Relaxed structures from a DFT study of Pd on Ga's site in GaAs (F-43m)

They can include metastable forms and reference structures, such as a clean host or a free molecule. Learned potentials proposed many of the starting structures, and made any amorphous part.

A periodic cell (As108Ga107Pd, charge +1, net moment 2 μB), relaxed in HSE06:
216
Lattice="0 0 -17.0037 17.0042 0 0 0 -17.0043 0" pbc="T T T"
Ga 11.329 -17.001 -17
Ga 14.16 -14.173 -17.002
Ga 0.006 -5.665 -16.998
Ga 5.671 -5.671 -16.999
Ga 2.848 -2.835 -16.996
Ga 8.503 -2.836 -17.002
As 1.407 -15.64 -15.605
As 7.089 -15.588 -15.588
As 12.745 -15.584 -15.583
As 4.233 -12.774 -15.59
As 9.917 -12.75 -15.588
As 15.581 -12.755 -15.595
As 1.414 -9.919 -15.591
As 7.076 -9.925 -15.588
As 12.755 -9.918 -15.589
As 4.248 -7.084 -15.587
As 9.923 -7.083 -15.586
As 15.589 -7.083 -15.587
As 7.089 -4.255 -15.586
As 1.418 -4.242 -15.585
As 12.764 -4.237 -15.579
As 4.268 -1.425 -15.584
As 9.917 -1.417 -15.586
As 15.589 -1.382 -15.54
Ga 5.667 -14.177 -14.176
Ga 11.328 -14.164 -14.166
Ga 16.965 -14.198 -14.188
Ga 2.824 -11.342 -14.18
Ga 8.499 -11.336 -14.172
Ga 14.165 -11.336 -14.168
Ga 0.001 -8.501 -14.17
Ga 5.663 -8.505 -14.173
Ga 11.338 -8.504 -14.17
Ga 2.835 -5.666 -14.169
Ga 8.502 -5.674 -14.169
Ga 14.174 -5.669 -14.169
Ga 0.004 -2.835 -14.157
Ga 5.679 -2.844 -14.162
Ga 11.329 -2.834 -14.167
Ga 2.84 -0.036 -14.165
Ga 8.502 -0.001 -14.167
Ga 14.136 -16.99 -14.142
As 4.247 -15.588 -12.758
As 9.916 -15.586 -12.752
As 1.414 -12.776 -12.774
As 7.08 -12.755 -12.756
As 12.751 -12.752 -12.752
As 4.245 -9.927 -12.759
As 9.917 -9.919 -12.755
As 15.587 -9.919 -12.757
As 1.417 -7.084 -12.756
As 7.082 -7.09 -12.754
As 12.753 -7.085 -12.753
As 4.253 -4.254 -12.751
As 9.917 -4.256 -12.751
As 7.088 -1.419 -12.751
As 15.577 -15.592 -12.738
As 15.584 -4.255 -12.746
As 1.419 -1.425 -12.739
As 12.737 -1.426 -12.736
Ga 11.327 -16.997 -11.325
Ga 2.828 -14.178 -11.338
Ga 8.498 -14.17 -11.337
Ga 14.161 -14.162 -11.326
Ga 5.664 -11.338 -11.34
Ga 11.333 -11.334 -11.335
Ga 16.993 -11.347 -11.346
Ga 2.831 -8.505 -11.341
Ga 8.501 -8.504 -11.337
Ga 14.17 -8.502 -11.335
Ga 0.004 -5.671 -11.333
Ga 5.669 -5.673 -11.335
Ga 11.336 -5.67 -11.334
Ga 2.841 -2.844 -11.326
Ga 8.503 -2.837 -11.332
Ga 14.17 -2.836 -11.329
Ga 0.001 -0.003 -11.328
Ga 5.667 -0.008 -11.337
As 1.416 -15.588 -9.916
As 7.081 -15.588 -9.923
As 12.75 -15.586 -9.914
As 4.247 -12.755 -9.925
As 9.916 -12.753 -9.92
As 15.586 -12.751 -9.916
As 1.416 -9.925 -9.928
As 7.083 -9.921 -9.922
As 12.752 -9.917 -9.919
As 4.249 -7.09 -9.921
As 9.918 -7.086 -9.919
As 15.588 -7.086 -9.919
As 1.418 -4.255 -9.916
As 7.085 -4.255 -9.919
As 12.753 -4.253 -9.915
As 4.252 -1.419 -9.916
As 9.917 -1.42 -9.914
As 15.586 -1.418 -9.915
Ga 8.501 -17.001 -8.503
Ga 0 -14.169 -8.501
Ga 5.667 -14.17 -8.506
Ga 11.334 -14.167 -8.5
Ga 2.832 -11.336 -8.506
Ga 8.501 -11.335 -8.504
Ga 14.168 -11.331 -8.5
Ga 5.667 -8.503 -8.504
Ga 11.335 -8.501 -8.501
Ga 17 -8.504 -8.502
Ga 2.835 -5.673 -8.502
Ga 8.503 -5.669 -8.501
Ga 14.171 -5.67 -8.499
Ga 0.002 -2.835 -8.502
Ga 5.671 -2.837 -8.501
Ga 11.337 -2.834 -8.498
Ga 2.837 -0.001 -8.502
Ga 14.171 0.001 -8.5
As 4.252 -15.586 -7.088
As 9.919 -15.586 -7.086
As 15.587 -15.585 -7.086
As 1.416 -12.75 -7.087
As 7.084 -12.753 -7.089
As 12.752 -12.75 -7.086
As 4.249 -9.919 -7.088
As 9.918 -9.918 -7.086
As 15.587 -9.917 -7.082
As 1.418 -7.082 -7.08
As 7.085 -7.086 -7.086
As 12.754 -7.085 -7.083
As 4.252 -4.255 -7.086
As 9.92 -4.252 -7.084
As 15.589 -4.249 -7.083
As 1.418 -1.416 -7.087
As 7.089 -1.42 -7.087
As 12.755 -1.415 -7.083
Ga 0.004 -17 -5.675
Ga 5.678 -16.997 -5.677
Ga 2.839 -14.163 -5.676
Ga 8.505 -14.166 -5.672
Ga 14.17 -14.167 -5.672
Ga 0.002 -11.335 -5.668
Ga 5.669 -11.334 -5.672
Ga 11.337 -11.332 -5.668
Ga 2.833 -8.503 -5.667
Ga 8.503 -8.501 -5.669
Ga 14.171 -8.498 -5.665
Ga 5.669 -5.669 -5.668
Ga 11.337 -5.668 -5.667
Ga 17 -5.66 -5.659
Ga 2.836 -2.833 -5.674
Ga 8.505 -2.834 -5.667
Ga 14.169 -2.834 -5.669
Ga 11.336 0 -5.668
As 1.421 -15.583 -4.259
As 7.091 -15.586 -4.255
As 12.752 -15.579 -4.252
As 4.253 -12.751 -4.254
As 15.583 -12.752 -4.254
As 9.919 -12.749 -4.253
As 1.416 -9.918 -4.25
As 7.085 -9.917 -4.253
As 4.25 -7.084 -4.251
As 9.921 -7.084 -4.25
As 7.088 -4.253 -4.252
As 4.267 -1.425 -4.266
As 15.59 -1.407 -4.252
As 12.755 -9.916 -4.25
As 15.59 -7.08 -4.244
As 1.424 -4.233 -4.236
As 12.756 -4.247 -4.248
As 9.921 -1.415 -4.25
Ga 2.864 -16.986 -2.867
Ga 0.002 -14.173 -2.844
Ga 5.681 -14.161 -2.845
Ga 11.332 -14.167 -2.835
Ga 2.837 -11.335 -2.84
Ga 8.505 -11.33 -2.837
Ga 14.171 -11.335 -2.834
Ga 0.002 -8.501 -2.831
Ga 5.668 -8.502 -2.835
Ga 11.34 -8.498 -2.833
Ga 2.835 -5.668 -2.829
Ga 8.504 -5.67 -2.834
Ga 14.173 -5.66 -2.831
Ga 5.675 -2.835 -2.834
Ga 11.335 -2.835 -2.835
Ga 16.994 -2.805 -2.819
Ga 8.504 0.001 -2.834
Ga 14.163 -0.005 -2.839
As 4.27 -15.589 -1.428
As 9.918 -15.585 -1.418
As 15.599 -15.591 -1.407
As 1.411 -12.754 -1.424
As 7.09 -12.75 -1.419
As 12.75 -12.752 -1.421
As 4.248 -9.919 -1.418
As 9.923 -9.916 -1.417
As 15.587 -9.919 -1.417
As 1.417 -7.083 -1.415
As 7.085 -7.085 -1.417
As 12.76 -7.08 -1.414
As 4.258 -4.254 -1.42
As 9.921 -4.25 -1.415
As 15.597 -4.237 -1.405
As 1.467 -1.376 -1.41
As 7.089 -1.418 -1.418
As 12.751 -1.408 -1.414
Ga 2.821 -14.194 -0.04
Ga 8.504 -14.169 0
Ga -0.001 -11.336 -0.002
Ga 5.659 -11.345 -0.011
Ga 11.336 -11.335 0.002
Ga 2.834 -8.501 0
Ga 8.502 -8.504 -0.004
Ga 14.174 -8.501 0.001
Ga 11.343 -5.662 -0.004
Ga 14.18 -2.81 -0.007
Ga 5.677 -0.003 0
Pd 16.998 -0.032 -0.005

A periodic cell (As108Ga107Pd, net moment 3 μB), relaxed in HSE06:
216
Lattice="0 0 -17.0037 17.0042 0 0 0 -17.0043 0" pbc="T T T"
As 1.416 -15.587 -15.588
As 7.085 -15.587 -15.588
As 12.753 -15.588 -15.587
As 4.251 -12.753 -15.588
As 9.919 -12.753 -15.588
As 15.586 -12.753 -15.588
As 1.419 -9.921 -15.591
As 7.085 -9.919 -15.588
As 12.753 -9.919 -15.588
As 4.253 -7.087 -15.591
As 9.919 -7.085 -15.588
As 15.587 -7.085 -15.587
As 1.417 -4.251 -15.587
As 7.085 -4.25 -15.587
As 12.754 -4.251 -15.586
As 4.25 -1.417 -15.588
As 9.92 -1.417 -15.587
As 15.587 -1.418 -15.586
Ga 0 -14.17 -14.17
Ga 5.668 -14.17 -14.171
Ga 11.336 -14.171 -14.171
Ga 2.834 -11.336 -14.17
Ga 8.502 -11.336 -14.171
Ga 14.17 -11.335 -14.17
Ga -0.001 -8.501 -14.171
Ga 5.668 -8.502 -14.17
Ga 11.336 -8.501 -14.171
Ga 2.833 -5.667 -14.171
Ga 8.502 -5.668 -14.17
Ga 14.176 -5.668 -14.165
Ga 0 -2.84 -14.164
Ga 5.667 -2.834 -14.17
Ga 11.338 -2.835 -14.169
Ga 2.833 0 -14.171
Ga 8.503 0 -14.171
Ga 14.171 -0.001 -14.17
As 4.25 -15.586 -12.754
As 9.92 -15.588 -12.754
As 15.587 -15.587 -12.753
As 1.416 -12.752 -12.754
As 7.085 -12.753 -12.754
As 12.753 -12.753 -12.754
As 4.253 -9.921 -12.756
As 9.918 -9.918 -12.754
As 15.587 -9.917 -12.754
As 1.416 -7.085 -12.761
As 7.084 -7.084 -12.754
As 12.753 -7.085 -12.754
As 4.249 -4.25 -12.754
As 9.919 -4.251 -12.753
As 1.417 -1.417 -12.754
As 7.085 -1.417 -12.754
As 12.754 -1.418 -12.754
As 15.597 -4.262 -12.743
Ga 5.67 -17.002 -11.339
Ga 2.833 -14.169 -11.337
Ga 8.503 -14.171 -11.339
Ga 14.171 -14.17 -11.336
Ga 0 -11.333 -11.336
Ga 5.669 -11.337 -11.336
Ga 11.334 -11.338 -11.339
Ga 2.83 -8.498 -11.341
Ga 8.501 -8.502 -11.337
Ga 14.169 -8.501 -11.337
Pd 0.008 -5.676 -11.328
Ga 5.665 -5.668 -11.336
Ga 11.338 -5.668 -11.336
Ga 2.833 -2.833 -11.337
Ga 8.502 -2.835 -11.336
Ga 14.176 -2.84 -11.336
Ga 0 -0.002 -11.336
Ga 11.337 -0.001 -11.336
As 1.416 -15.586 -9.92
As 7.085 -15.586 -9.919
As 12.753 -15.587 -9.92
As 4.25 -12.752 -9.92
As 9.917 -12.753 -9.919
As 15.587 -12.752 -9.92
As 1.415 -9.915 -9.921
As 7.083 -9.918 -9.92
As 12.749 -9.922 -9.917
As 4.246 -7.083 -9.921
As 9.918 -7.084 -9.92
As 15.58 -7.084 -9.92
As 7.084 -4.251 -9.92
As 12.753 -4.251 -9.919
As 1.417 -4.243 -9.92
As 4.254 -1.413 -9.917
As 9.919 -1.417 -9.92
As 15.587 -1.417 -9.919
Ga 2.834 -17.002 -8.503
Ga 0 -14.169 -8.503
Ga 5.667 -14.168 -8.503
Ga 11.336 -14.171 -8.503
Ga 2.832 -11.333 -8.504
Ga 8.5 -11.335 -8.503
Ga 14.17 -11.336 -8.502
Ga 5.665 -8.5 -8.504
Ga 11.334 -8.502 -8.503
Ga 16.999 -8.498 -8.507
Ga 2.83 -5.663 -8.507
Ga 8.501 -5.668 -8.503
Ga 14.17 -5.667 -8.504
Ga -0.001 -2.833 -8.503
Ga 5.668 -2.834 -8.502
Ga 11.336 -2.834 -8.503
Ga 8.503 0 -8.503
Ga 14.17 0 -8.503
As 4.251 -15.585 -7.085
As 9.919 -15.587 -7.085
As 15.586 -15.586 -7.086
As 1.416 -12.752 -7.087
As 7.084 -12.752 -7.086
As 12.752 -12.753 -7.085
As 4.249 -9.918 -7.087
As 9.917 -9.919 -7.086
As 15.585 -9.921 -7.084
As 1.415 -7.083 -7.09
As 7.083 -7.085 -7.087
As 12.749 -7.087 -7.083
As 9.918 -4.25 -7.086
As 15.587 -4.25 -7.087
As 4.253 -4.249 -7.084
As 1.419 -1.413 -7.083
As 7.085 -1.416 -7.085
As 12.753 -1.417 -7.086
Ga 17.001 -17.002 -5.667
Ga 2.833 -14.168 -5.669
Ga 8.502 -14.17 -5.669
Ga 14.17 -14.17 -5.668
Ga 0 -11.337 -5.668
Ga 5.667 -11.335 -5.67
Ga 11.335 -11.336 -5.669
Ga 2.832 -8.5 -5.672
Ga 8.5 -8.501 -5.669
Ga 14.17 -8.502 -5.668
Ga 0 -5.668 -5.671
Ga 5.669 -5.668 -5.668
Ga 11.334 -5.665 -5.667
Ga 2.834 -2.834 -5.668
Ga 8.502 -2.834 -5.668
Ga 14.17 -2.834 -5.669
Ga 5.668 0.001 -5.669
Ga 11.336 0 -5.668
As 1.418 -15.586 -4.252
As 7.085 -15.587 -4.252
As 12.753 -15.587 -4.251
As 4.251 -12.752 -4.252
As 9.918 -12.753 -4.252
As 15.587 -12.753 -4.251
As 1.416 -9.918 -4.253
As 7.084 -9.919 -4.252
As 12.752 -9.919 -4.252
As 4.249 -7.085 -4.253
As 9.918 -7.086 -4.252
As 15.587 -7.084 -4.253
As 1.416 -4.251 -4.253
As 7.085 -4.251 -4.251
As 12.753 -4.25 -4.251
As 4.251 -1.416 -4.252
As 9.919 -1.417 -4.251
As 15.586 -1.417 -4.251
Ga 5.668 -14.17 -2.835
Ga 11.336 -14.17 -2.834
Ga 17.002 -14.171 -2.834
Ga 2.833 -11.335 -2.836
Ga 8.502 -11.336 -2.835
Ga 14.17 -11.336 -2.834
Ga 0 -8.502 -2.835
Ga 5.667 -8.501 -2.836
Ga 11.336 -8.502 -2.834
Ga 2.833 -5.668 -2.835
Ga 8.503 -5.666 -2.834
Ga 14.171 -5.668 -2.835
Ga 0 -2.835 -2.834
Ga 5.668 -2.834 -2.834
Ga 11.336 -2.834 -2.834
Ga 2.834 0 -2.834
Ga 8.502 0 -2.834
Ga 14.17 0 -2.834
As 4.251 -15.587 -1.418
As 9.919 -15.587 -1.418
As 15.587 -15.588 -1.417
As 1.418 -12.753 -1.419
As 7.085 -12.753 -1.418
As 12.753 -12.753 -1.418
As 4.251 -9.919 -1.419
As 9.919 -9.919 -1.418
As 15.586 -9.918 -1.418
As 1.416 -7.084 -1.419
As 7.085 -7.086 -1.419
As 12.753 -7.085 -1.418
As 4.25 -4.25 -1.418
As 9.92 -4.251 -1.417
As 15.587 -4.251 -1.418
As 1.416 -1.417 -1.418
As 7.085 -1.417 -1.418
As 12.753 -1.417 -1.417
Ga 2.834 -14.171 0
Ga 8.502 -14.17 -0.001
Ga 14.17 -14.171 0
Ga 5.668 -11.336 -0.001
Ga 11.336 -11.336 0
Ga 17.001 -11.338 -0.002
Ga 2.834 -8.502 -0.003
Ga 8.502 -8.502 0
Ga 14.17 -8.502 0
Ga 0 -5.668 0.001
Ga 5.67 -5.665 -0.002
Ga 11.337 -5.669 0
Ga 2.833 -2.834 0
Ga 8.503 -2.834 0
Ga 14.171 -2.835 0.001
Ga 0 -0.001 0
Ga 5.668 0 0
Ga 11.336 0 0

A periodic cell (As108Ga107Pd, charge -2, net moment 1 μB), relaxed in HSE06:
216
Lattice="0 0 -17.0037 17.0042 0 0 0 -17.0043 0" pbc="T T T"
Ga 2.833 -14.174 -17.002
Ga 14.174 -14.159 -16.995
Ga 0.01 -11.333 -17
Ga 11.346 -11.327 -16.994
Ga 8.511 -8.5 -16.999
Ga 14.192 -8.482 -16.979
Ga 0.004 -5.664 -16.983
Ga 2.82 -2.846 -16.991
As 1.417 -15.589 -15.585
As 7.082 -15.587 -15.59
As 12.753 -15.578 -15.587
As 4.252 -12.757 -15.59
As 9.924 -12.75 -15.587
As 15.59 -12.74 -15.577
As 1.418 -9.916 -15.587
As 7.095 -9.923 -15.59
As 12.762 -9.909 -15.578
As 4.29 -7.092 -15.627
As 9.927 -7.083 -15.583
As 15.596 -7.069 -15.556
As 1.417 -4.252 -15.567
As 7.087 -4.249 -15.589
As 12.737 -4.245 -15.604
As 4.247 -1.42 -15.585
As 9.914 -1.411 -15.591
As 15.586 -1.393 -15.612
Ga 8.502 -17 -14.17
Ga 0.001 -14.168 -14.164
Ga 5.666 -14.173 -14.169
Ga 11.345 -14.159 -14.166
Ga 2.84 -11.331 -14.173
Ga 8.511 -11.333 -14.167
Ga 5.672 -8.509 -14.176
Ga 2.859 -5.715 -14.193
Ga 8.506 -5.666 -14.167
Ga 5.662 -2.84 -14.161
Ga 11.338 -2.826 -14.175
Ga 16.942 -2.846 -14.167
Ga 2.82 -0.017 -14.156
Ga 14.167 -0.002 -14.174
Ga 14.195 -11.301 -14.145
Ga 11.361 -8.482 -14.149
Ga 0.07 -8.444 -14.127
Ga 14.191 -5.598 -14.15
As 4.246 -15.59 -12.754
As 9.915 -15.574 -12.757
As 15.589 -15.592 -12.752
As 7.094 -12.761 -12.757
As 1.415 -12.743 -12.751
As 12.763 -12.74 -12.751
As 4.277 -9.941 -12.756
As 9.927 -9.914 -12.752
As 7.085 -7.085 -12.754
As 4.244 -4.257 -12.765
As 9.925 -4.25 -12.752
As 1.406 -1.444 -12.759
As 7.086 -1.414 -12.754
As 12.728 -1.392 -12.755
As 15.604 -9.869 -12.737
As 12.784 -7.069 -12.744
As 1.483 -7.036 -12.743
As 15.596 -4.235 -12.744
Ga 2.839 -8.489 -11.391
Pd 16.962 -5.734 -11.379
Ga 14.173 -2.846 -11.398
Ga 11.326 -16.991 -11.343
Ga 2.828 -14.169 -11.337
Ga 8.499 -14.172 -11.337
Ga 14.177 -14.168 -11.335
Ga 0.004 -11.306 -11.332
Ga 5.68 -11.348 -11.343
Ga 11.34 -11.333 -11.327
Ga 8.504 -8.5 -11.335
Ga 14.214 -8.443 -11.267
Ga 5.653 -5.67 -11.338
Ga 11.357 -5.664 -11.332
Ga 2.786 -2.896 -11.314
Ga 8.504 -2.835 -11.336
Ga -0.002 -0.026 -11.338
Ga 5.657 -0.01 -11.334
As 1.363 -4.351 -9.973
As 1.412 -15.593 -9.924
As 7.078 -15.589 -9.921
As 12.756 -15.589 -9.92
As 9.917 -12.758 -9.919
As 4.246 -12.748 -9.92
As 15.59 -12.743 -9.921
As 1.412 -9.88 -9.924
As 7.086 -9.922 -9.92
As 12.754 -9.915 -9.918
As 4.243 -7.09 -9.923
As 9.923 -7.083 -9.919
As 15.598 -7.035 -9.853
As 7.082 -4.252 -9.922
As 12.773 -4.251 -9.919
As 4.235 -1.434 -9.933
As 9.92 -1.414 -9.919
As 15.582 -1.444 -9.93
Ga 0.022 -2.896 -8.55
Ga 0 -14.169 -8.508
Ga 5.658 -14.172 -8.507
Ga 11.339 -14.174 -8.503
Ga 2.816 -11.313 -8.52
Ga 8.499 -11.339 -8.503
Ga 14.167 -11.331 -8.497
Ga 5.662 -8.494 -8.512
Ga 11.335 -8.507 -8.496
Ga 16.95 -8.488 -8.498
Ga 8.503 -5.668 -8.505
Ga 14.147 -5.715 -8.477
Ga 2.811 -5.648 -8.526
Ga 5.657 -2.837 -8.506
Ga 11.349 -2.845 -8.516
Ga 2.827 -0.016 -8.509
Ga 8.498 -0.003 -8.505
Ga 14.184 -0.017 -8.516
As 4.244 -15.594 -7.092
As 9.916 -15.589 -7.088
As 15.586 -15.59 -7.09
As 7.079 -12.757 -7.088
As 12.75 -12.757 -7.084
As 1.416 -12.748 -7.09
As 4.247 -9.915 -7.089
As 9.913 -9.925 -7.082
As 15.584 -9.941 -7.06
As 1.414 -7.09 -7.094
As 7.085 -7.086 -7.086
As 4.251 -4.258 -7.085
As 15.576 -4.257 -7.092
As 9.919 -4.248 -7.086
As 1.403 -1.434 -7.102
As 7.079 -1.418 -7.09
As 12.755 -1.419 -7.089
As 12.714 -7.092 -7.046
Ga 2.829 -14.172 -5.679
Ga 8.5 -14.171 -5.671
Ga 14.172 -14.173 -5.671
Ga 5.661 -11.335 -5.675
Ga 11.337 -11.337 -5.666
Ga 16.998 -11.348 -5.657
Ga 2.824 -8.494 -5.675
Ga 8.5 -8.502 -5.668
Ga 14.165 -8.509 -5.664
Ga 5.666 -5.665 -5.67
Ga 17.002 -5.67 -5.683
Ga 2.83 -2.837 -5.68
Ga 8.499 -2.834 -5.675
Ga 14.179 -2.84 -5.674
Ga 0.003 -0.009 -5.679
Ga 5.663 -0.002 -5.673
Ga 11.338 -0.004 -5.675
Ga 11.317 -5.67 -5.648
As 1.415 -15.589 -4.258
As 7.082 -15.589 -4.254
As 12.75 -15.587 -4.254
As 4.248 -12.757 -4.257
As 9.917 -12.754 -4.251
As 1.417 -9.921 -4.251
As 7.083 -9.922 -4.254
As 4.251 -7.086 -4.252
As 15.586 -7.085 -4.252
As 1.414 -4.252 -4.254
As 7.083 -4.249 -4.253
As 4.247 -1.418 -4.257
As 9.916 -1.416 -4.256
As 15.586 -1.414 -4.25
As 15.584 -12.761 -4.242
As 12.75 -9.923 -4.242
As 9.909 -7.089 -4.238
As 12.752 -4.249 -4.249
Ga 14.171 -17 -2.835
Ga -0.001 -14.173 -2.837
Ga 5.665 -14.171 -2.836
Ga 11.338 -14.168 -2.833
Ga 2.833 -11.339 -2.837
Ga 8.503 -11.334 -2.833
Ga 14.173 -11.333 -2.826
Ga 0.001 -8.5 -2.832
Ga 5.668 -8.502 -2.836
Ga 11.341 -8.5 -2.826
Ga 2.832 -5.668 -2.834
Ga 8.499 -5.664 -2.838
Ga 14.173 -5.666 -2.831
Ga 0 -2.835 -2.833
Ga 5.662 -2.834 -2.838
Ga 11.336 -2.831 -2.836
Ga 2.831 -0.003 -2.838
Ga 8.5 -0.001 -2.836
As 4.249 -15.589 -1.42
As 9.918 -15.586 -1.419
As 15.584 -15.574 -1.422
As 1.418 -12.758 -1.42
As 7.086 -12.754 -1.42
As 12.753 -12.75 -1.413
As 4.254 -9.925 -1.424
As 9.923 -9.92 -1.414
As 15.589 -9.914 -1.409
As 1.417 -7.083 -1.413
As 7.099 -7.089 -1.428
As 12.758 -7.083 -1.409
As 4.25 -4.249 -1.417
As 9.911 -4.247 -1.425
As 15.589 -4.25 -1.412
As 1.417 -1.414 -1.416
As 7.08 -1.416 -1.42
As 12.75 -1.411 -1.422
Ga 11.338 -17 0.001
Ga 16.998 -16.991 -0.011
Ga 8.504 -14.169 0.001
Ga 5.67 -11.337 0
Ga 2.841 -8.507 -0.002
Ga 5.688 -5.67 -0.02
Ga 11.33 -5.658 -0.007
Ga 8.5 -2.831 -0.001
Ga 14.166 -2.826 0.001
Ga 5.662 -0.004 0.002
